Calculated properties

[r²SCAN] ordered MgSe0.8S0.2 (No. 71): magnetic moment = 0.00 μB/atom